| compound | space group | functional | calculated E_g (direct) [eV] |
|---|---|---|---|
| ordered Cd0.5Zn0.5O | #31 | PBE0@PBE | 2.173 |